When Mg₂La₂CuAgP₄ (Cm) is calculated with PET-OMAD-S (machine-learned potential), the Hill shear modulus is 36.64 GPa, the Young's modulus (Voigt–Reuss–Hill average) is 94.64 GPa, the highest Γ-point phonon frequency of the simulation cell is 345.9 cm⁻¹, the MgLaCuP₂–MgLaAgP₂ mixing energy (P3m1 endmembers as reference) is -0.802 meV per atom, the ν (Hill average) is 0.291 and the vL (polycrystal) is 4.986 km s⁻¹.

When Ag₂PbS₃ (Cmc2₁) is calculated with DFT (r2SCAN), the Hill shear modulus is 10.84 GPa, the Young's modulus (Voigt–Reuss–Hill average) is 30.40 GPa, the ν (Hill average) is 0.402, the vL (polycrystal) is 3.429 km s⁻¹, the polycrystalline shear wave velocity is 1.387 km s⁻¹ and the elastic Debye temperature θD is 158.9 K.

When SrCa₃Cd₂O₆ (C2) is calculated with DFT-PBEsol, the Hill shear modulus is 62.05 GPa, the Young's modulus (Voigt–Reuss–Hill average) is 158.2 GPa, the highest Γ-point phonon frequency of the simulation cell is 461.9 cm⁻¹, the SrCa₅O₆–SrCd₅O₆ mixing energy (C2/m endmembers as reference) is -10.91 meV per atom, the ν (Hill average) is 0.275 and the vL (polycrystal) is 6.144 km s⁻¹.

When Nb2Zn (P4/nmm) is calculated with PET-OMAD-S (machine-learned potential), the Hill shear modulus is 16.64 GPa, the Young's modulus (Voigt–Reuss–Hill average) is 47.94 GPa, the elastic tensor component C11 is 147.8 GPa, the elastic tensor component C12 is 131.4 GPa, the elastic tensor component C13 is 110.6 GPa and the elastic tensor component C33 is 202.7 GPa.

We ran PET-OMat-S (machine-learned potential) on Ta₄NiPd₅ (Cmmm) and found that its Hill shear modulus is 66.02 GPa, its Young's modulus (Voigt–Reuss–Hill average) is 176.7 GPa, its ν (Hill average) is 0.338, its vL (polycrystal) is 4.414 km s⁻¹, its polycrystalline shear wave velocity is 2.182 km s⁻¹ and its elastic Debye temperature θD is 291.0 K.

When HfPt₆Ga (P4/mmm) is calculated with PET-OMat-S (machine-learned potential), the Hill shear modulus is 72.59 GPa, the Young's modulus (Voigt–Reuss–Hill average) is 195.0 GPa, the elastic tensor component C11 is 328.4 GPa, the elastic tensor component C12 is 122.0 GPa, the elastic tensor component C13 is 170.0 GPa and the elastic tensor component C33 is 283.1 GPa.

When Ca₄BiS₂Br (I4/mmm) is calculated with MACE-MPA-0 (machine-learned potential), the Hill shear modulus is 25.61 GPa, the Young's modulus (Voigt–Reuss–Hill average) is 63.83 GPa, the elastic tensor component C11 is 97.60 GPa, the elastic tensor component C12 is 21.18 GPa, the elastic tensor component C13 is 16.59 GPa and the elastic tensor component C33 is 76.48 GPa.

We ran PET-OMat-S (machine-learned potential) on AgCuCdPbSe4 (I-4) and found that its Hill shear modulus is 13.95 GPa, its Young's modulus (Voigt–Reuss–Hill average) is 37.97 GPa, its elastic tensor component C11 is 57.02 GPa, its elastic tensor component C12 is 41.60 GPa, its elastic tensor component C13 is 39.50 GPa and its elastic tensor component C33 is 54.44 GPa.

When MnCo₂ (Fd-3m) is calculated with SevenNet-0 (machine-learned potential), the Hill shear modulus is 35.93 GPa, the Young's modulus (Voigt–Reuss–Hill average) is 97.76 GPa, the elastic tensor component C11 is 145.7 GPa, the elastic tensor component C12 is 102.3 GPa, the elastic tensor component C44 is 50.35 GPa and the ν (Hill average) is 0.360.

When GeMo2SiSb2 (P-4m2) is calculated with PET-OMat-S (machine-learned potential), the Hill shear modulus is 55.81 GPa, the Young's modulus (Voigt–Reuss–Hill average) is 146.3 GPa, the elastic tensor component C11 is 152.9 GPa, the elastic tensor component C12 is 129.4 GPa, the elastic tensor component C13 is 94.02 GPa and the elastic tensor component C33 is 224.3 GPa.

When Ca₄P₂IBr (P2/m) is calculated with PET-MAD-S 1.6 (machine-learned potential), the Hill shear modulus is 21.08 GPa, the Young's modulus (Voigt–Reuss–Hill average) is 52.85 GPa, the ν (Hill average) is 0.254, the vL (polycrystal) is 4.526 km s⁻¹, the polycrystalline shear wave velocity is 2.600 km s⁻¹ and the elastic Debye temperature θD is 281.2 K.

We ran PET-OMat-S (machine-learned potential) on SrLiAs (P-6m2) and found that its Hill shear modulus is 24.70 GPa, its Young's modulus (Voigt–Reuss–Hill average) is 60.39 GPa, its elastic tensor component C11 is 83.09 GPa, its elastic tensor component C12 is 21.09 GPa, its elastic tensor component C13 is 10.10 GPa and its elastic tensor component C33 is 78.69 GPa.